DFT results

We ran harmonic transition-state theory on optB88-vdW//rev-vdW-DF2 on bond scission in adsorbed SiH2I yielding SiHI* + H* on the Si/Ti-terminated (131) plane of the C54 polymorph of TiSi2 (Miller indices for a < b < c) (remark: the same calculation in rev-vdW-DF2 missed its lab check on barriers; the barrier may be too low, as DFT didn't follow the whole path) and found that its log10 of the forward rate constant in s⁻¹ (200 °C) is 7.1, its log10 of the forward rate constant in s⁻¹ (300 °C) is 8.1, its log10 of the forward rate constant in s⁻¹ (400 °C) is 8.8 and its log10 of the backward rate constant in s⁻¹ (300 °C, per site at unit coverages) is 7.0.
We ran harmonic transition-state theory on rev-vdW-DF2 on the reaction Ru(CH3C(O)CHC(CH2)O)(acac)2* → Ru(acac)2* + CH3C(O)CHC(CH2)O* on Ru(0001) (acac: acetylacetonate) (remark: this method missed its lab check on barriers; close to its periodic image, so may depend on the cell's size; the barrier may be too low, as DFT didn't follow the whole path) and found that its log10 of the forward rate constant in s⁻¹ (200 °C) is 7.0, its log10 of the forward rate constant in s⁻¹ (300 °C) is 8.1, its log10 of the forward rate constant in s⁻¹ (400 °C) is 8.9 and its log10 of the backward rate constant in s⁻¹ (300 °C, per site at unit coverages) is 4.4.
We ran harmonic transition-state theory on r2SCAN+rVV10//rev-vdW-DF2 on the reaction Ir(EtCp)(cod)* + O* → Ir(cyclo[CCH2CH2CHCHCH2CH2CH])(EtCp)* + OH* on Ir(111) (cod: 1,5-cyclooctadiene) (remark: the same calculation in rev-vdW-DF2 missed its lab check on barriers; a lower path, on which other bonds change too, may exist) and found that its log10 of the forward rate constant in s⁻¹ (200 °C, per site at unit coverages) is 4.5, its log10 of the forward rate constant in s⁻¹ (300 °C, per site at unit coverages) is 6.0, its log10 of the forward rate constant in s⁻¹ (400 °C, per site at unit coverages) is 7.0 and its log10 of the backward rate constant in s⁻¹ (300 °C, per site at unit coverages) is -16.8.
When the reaction CCHCHC* → CHCHC* + C* on Al-terminated γ-TiAl(110) is calculated with harmonic transition-state theory on optB88-vdW//rev-vdW-DF2 (remark: the same calculation in rev-vdW-DF2 missed its lab check on barriers), the log10 of the forward rate constant in s⁻¹ (200 °C) is -2.4, the log10 of the forward rate constant in s⁻¹ (300 °C) is 0.2, the log10 of the forward rate constant in s⁻¹ (400 °C) is 2.1 and the log10 of the backward rate constant in s⁻¹ (300 °C, per site at unit coverages) is 4.0.
We ran harmonic transition-state theory on RPBE//rev-vdW-DF2 on the dissociation of MoOCl4* into MoOCl3* and Cl* on the Si-terminated (112) surface of tetragonal MoSi2 precovered with 16.9 Si/nm² (slab area 1.24 × 10⁻¹⁴ cm² per cell) (remark: the surface itself rearranges; the layer rearranges into a lower form than its reference; the layer has a lower arrangement that the search missed; the saddle has no imaginary mode on a rigid slab; counts from the reactant's rearranged layer; the saddle is mainly another motion than the bond's breaking; may be too fast, as any rise to the separated fragments isn't counted) and found that its log10 of the forward rate constant in s⁻¹ (200 °C) is 11.1, its log10 of the forward rate constant in s⁻¹ (300 °C) is 11.4 and its log10 of the forward rate constant in s⁻¹ (400 °C) is 11.6.
We ran harmonic transition-state theory on RPBE//rev-vdW-DF2 on the reaction Sc(CH3CH(CH2)CH3)Cl2* → Sc(CH3C(CH2)CH3)Cl2* + H* on Al/Sc-terminated Al3Sc(111) (remark: the barrier may be too low, as DFT didn't follow the whole path) and found that its log10 of the forward rate constant in s⁻¹ (200 °C) is 7.3, its log10 of the forward rate constant in s⁻¹ (300 °C) is 8.3, its log10 of the forward rate constant in s⁻¹ (400 °C) is 9.1 and its log10 of the backward rate constant in s⁻¹ (300 °C, per site at unit coverages) is 5.9.
We ran harmonic transition-state theory on RPBE//rev-vdW-DF2 on HN(CH3)2* → N(CH3)2* + H* on Si-terminated HfSi(210) (b < c < a) and found that its log10 of the forward rate constant in s⁻¹ (200 °C) is 3.5, its log10 of the forward rate constant in s⁻¹ (300 °C) is 5.2, its log10 of the forward rate constant in s⁻¹ (400 °C) is 6.5, its log10 of the backward rate constant in s⁻¹ (300 °C, per site at unit coverages) is 7.2 and its log10 of the reaction probability per collision from the gas (300 °C) is -5.4.
When the loss of one H atom from adsorbed CHNH to the Mo(111) surface, leaving CNH* and H* is calculated with harmonic transition-state theory on optB88-vdW//rev-vdW-DF2 (remark: the same calculation in rev-vdW-DF2 missed its lab check on barriers), the log10 of the forward rate constant in s⁻¹ (200 °C) is 10.2, the log10 of the forward rate constant in s⁻¹ (300 °C) is 10.7, the log10 of the forward rate constant in s⁻¹ (400 °C) is 11.1 and the log10 of the backward rate constant in s⁻¹ (300 °C, per site at unit coverages) is 6.1.
We ran harmonic transition-state theory on optB88-vdW//rev-vdW-DF2 on the reaction Al(CH3CH(CH2)CH3)3Cl* + CoCl* → Al(CH3CH(CH2)CH3)2Cl* + Co(CH3CH(CH2)CH3)Cl* on Al/Co-terminated CoAl(110) (remark: the same calculation in rev-vdW-DF2 missed its lab check on barriers; the program warned about an electronic state; further bonds break past the saddle) and found that its log10 of the forward rate constant in s⁻¹ (200 °C, per site at unit coverages) is 2.0, its log10 of the forward rate constant in s⁻¹ (300 °C, per site at unit coverages) is 3.8, its log10 of the forward rate constant in s⁻¹ (400 °C, per site at unit coverages) is 5.1 and its log10 of the backward rate constant in s⁻¹ (300 °C, per site at unit coverages) is 0.5.
When the reaction Ni(CH2CHCH2)(Cp)* + H* → Ni(Cp)* + CH3CHCH2* on Ni-terminated δ-Ni2Si(100) (axes b < a < c) is calculated with harmonic transition-state theory on rev-vdW-DF2 (remark: this method missed its lab check on barriers; only an estimate, as no saddle converged), the log10 of the forward rate constant in s⁻¹ (200 °C, per site at unit coverages) is 5.0, the log10 of the forward rate constant in s⁻¹ (300 °C, per site at unit coverages) is 6.5, the log10 of the forward rate constant in s⁻¹ (400 °C, per site at unit coverages) is 7.5 and the log10 of the backward rate constant in s⁻¹ (300 °C, per site at unit coverages) is 1.0.
We ran harmonic transition-state theory on RPBE//rev-vdW-DF2 on RhCl(PF3)2(a) → RhCl(PF3)(a) + PF3(a) on Rh(111) precovered with 5.7 × 10¹⁴ NH/cm² (slab area 1.57 × 10⁻¹⁴ cm² per cell) (remark: the barrier may be too high, as the path starts above the reactants' lowest state; an earlier saddle may be higher; may be too fast, as any rise to the separated fragments isn't counted) and found that its log10 of the forward rate constant in s⁻¹ (200 °C) is 2.3, its log10 of the forward rate constant in s⁻¹ (300 °C) is 4.0, its log10 of the forward rate constant in s⁻¹ (400 °C) is 5.2 and its log10 of the reaction probability per collision from the gas (300 °C, if the layer doesn't block it) is -3.7.
When the reaction Ti(NH3)CpCl2* → TiCpCl2* + NH3* on N/Ti-terminated TiN(100) is calculated with harmonic transition-state theory on r2SCAN+rVV10//rev-vdW-DF2 (remark: the same calculation in rev-vdW-DF2 missed its lab check on barriers), the log10 of the forward rate constant in s⁻¹ (200 °C) is 12.5, the log10 of the forward rate constant in s⁻¹ (300 °C) is 12.6, the log10 of the forward rate constant in s⁻¹ (400 °C) is 12.7 and the log10 of the backward rate constant in s⁻¹ (300 °C, per site at unit coverages) is 3.9.
When decomposition of adsorbed SiClCH2CHCH2 to adsorbed CH2CHCH2 and adsorbed SiCl on Ni/Si-terminated NiSi(111) is calculated with harmonic transition-state theory on optB88-vdW//rev-vdW-DF2 (remark: the same calculation in rev-vdW-DF2 missed its lab check on barriers; the surface itself rearranges), the log10 of the forward rate constant in s⁻¹ (200 °C) is 3.7, the log10 of the forward rate constant in s⁻¹ (300 °C) is 5.5 and the log10 of the forward rate constant in s⁻¹ (400 °C) is 6.8.
We ran harmonic transition-state theory on RPBE//rev-vdW-DF2 on the reaction TaH2* + H* → TaH* + H2* on N-terminated ε-TaN(10-11) (remark: freeing the products takes more than this barrier; an earlier saddle may be higher; a reactant or product has no intact minimum) and found that its log10 of the forward rate constant in s⁻¹ (200 °C, per site at unit coverages) is -2.2, its log10 of the forward rate constant in s⁻¹ (300 °C, per site at unit coverages) is 0.6 and its log10 of the forward rate constant in s⁻¹ (400 °C, per site at unit coverages) is 2.6.
When the elementary step AlH3Cl* + NiCl* → AlH2Cl* + NiHCl* on Al/Ni-terminated NiAl(110) is calculated with harmonic transition-state theory on optB88-vdW//rev-vdW-DF2 (remark: the same calculation in rev-vdW-DF2 missed its lab check on barriers), the log10 of the forward rate constant in s⁻¹ (200 °C, per site at unit coverages) is 9.6, the log10 of the forward rate constant in s⁻¹ (300 °C, per site at unit coverages) is 10.2, the log10 of the forward rate constant in s⁻¹ (400 °C, per site at unit coverages) is 10.7 and the log10 of the backward rate constant in s⁻¹ (300 °C, per site at unit coverages) is 8.7.
When the elementary step CH3CCH* → CH2CCH* + H* at the Al/Ir-terminated (110) surface of IrAl is calculated with harmonic transition-state theory on r2SCAN+rVV10//rev-vdW-DF2 (remark: the same calculation in rev-vdW-DF2 missed its lab check on barriers), the log10 of the forward rate constant in s⁻¹ (200 °C) is 3.1, the log10 of the forward rate constant in s⁻¹ (300 °C) is 4.8, the log10 of the forward rate constant in s⁻¹ (400 °C) is 6.0, the log10 of the backward rate constant in s⁻¹ (300 °C, per site at unit coverages) is 3.2 and the log10 of the reaction probability per collision from the gas (300 °C) is 0.0.